DFT results

Within MACE-MPA-0 (machine-learned potential), AlIrO4 in #109 is found to have a bulk modulus of 185 GPa.
Co5Sb2Y2 in #123 was studied in PBEsol, where its bulk modulus equals 118 GPa.
Within PBEsol, BiGaHf2Pt2 in #115 is found to have a bulk modulus of 148 GPa.
Ba4Pt in #221 was studied in PBEsol, where its bulk modulus equals 20 GPa.
Within MACE-MPA-0 (machine-learned potential), VCrB4 in Pmma (on the lattice of VWB4) is found to have a bulk modulus of 194 GPa.
Within HISS, Al3Au4La in #123 (constrained to the LaAu4Ga3 lattice) is found to have a bulk modulus of 101 GPa.
BeCd2SeTe2 in #8 was studied in PBEsol, where its bulk modulus equals 47 GPa.
Within PBEsol, Cs3FH2 in #139 is found to have a bulk modulus of 14 GPa.
Within PET-MAD-S 1.6 (machine-learned potential), AtBi3O4 in #123 is found to have a bulk modulus of 67 GPa.
RhAg7 in Fm-3m was studied in MACE-MPA-0 (machine-learned potential), where its bulk modulus equals 98 GPa.
Within PET-MAD-S 1.6 (machine-learned potential), Zr2Ga3 in Cmcm is found to have a bulk modulus of 116 GPa.
RbKPb2P2 in P3m1 was studied in PET-MAD-S 1.6 (machine-learned potential), where its bulk modulus equals 27 GPa.
Within MACE-MPA-0 (machine-learned potential), CaCu2Ga in #166 (constrained to the CaCu2Al lattice) is found to have a bulk modulus of 48 GPa.
Within MACE-MPA-0 (machine-learned potential), NbO2 in #61 (remark: doubtful: the cell is unstable against strain in DFT) is found to have a bulk modulus of 187 GPa. Measurements on NbO2 (tetragonal, I41/a) find a bulk modulus of 234.55 GPa (298 K, isothermal, Hill average from single-crystal constants, ultrasonic pulse).
Ba2OPSbZn2 in #8 was studied in SevenNet-0+D3(BJ) (machine-learned potential) (remark: doubtful: it relaxed to a cell whose proportions differ from the given one's by over 8%), where its bulk modulus equals 42 GPa.
Within r2SCAN, S2ScSr in #166 (constrained to the CaScS2 lattice) is found to have a bulk modulus of 108 GPa.